First-principles data

formula	symmetry	theory	remark	energy of mixing from MgGa2Te4 and MgAl2Te4 in the I-4 structure [meV/atom]
MgAlGaTe4	C2, No. 5	revTPSS	doubtful: it includes the strain energy of another functional's geometry	1.994
Mg2Al3GaTe8	C2, No. 5	B3PW91	doubtful: it includes the strain energy of another functional's geometry	0.779